crystal	space group	functional	formation energy [eV per atom]
TiTaN3	C2/m	r²SCAN	-1.4
Ir2Au3	P2/m	r²SCAN	0.0